crystal	space group	method	N(E<sub>F</sub>) [per eV per atom]
cubic ZrRhPdAl	F-43m	DFT (r2SCAN)	0.65
Sc2Ag	Pnma	DFT (r2SCAN)	0.72
tetragonal Y<sub>2</sub>Ni<sub>3</sub>IrGa<sub>4</sub>	P-4m2	DFT (r2SCAN)	0.60
C15 ZrV<sub>2</sub>	Fd-3m	DFT (r2SCAN)	1.42
orthorhombic YZr<sub>2</sub>P<sub>3</sub>	Immm	DFT (r2SCAN)	0.34
orthorhombic Hf<sub>2</sub>Ni<sub>3</sub>Si<sub>4</sub>	Cmce	DFT (r2SCAN)	0.33
rhombohedral Y<sub>2</sub>SnAs	R-3m	r²SCAN+rVV10	0.32
Ca2Pd4AlGe3	P-4m2	DFT (r2SCAN)	0.48
orthorhombic Mo<sub>5</sub>CoRh<sub>6</sub>	Immm	DFT (r2SCAN)	0.64
cubic CeIr<sub>2</sub>	Fd-3m	DFT (r2SCAN)	1.36
CaScSb	I4/mmm	r²SCAN+rVV10	0.49
orthorhombic praseodymium monosilicide (PrSi)	Pnma	DFT (r2SCAN)	0.65